Computed values

rSCAN gives ordered AlSe0.75S0.25 (P3m1) (with the lattice vectors of Ga4Se3S) a calculated smallest direct gap of 2.329 eV. optB88-vdW gives Sr2BiTaO6 (R-3) (+3% biaxial strain in the (0001) plane) a calculated electronic band gap of 2.35 eV. PBE+D3(BJ) predicts that SnWS2Se2 (P-6m2) has a formation energy per atom of -0.36 eV per atom. LDA gives CdHg2Zn5S8 (Pm) an average volume per atom of 20.7 Å^3/atom.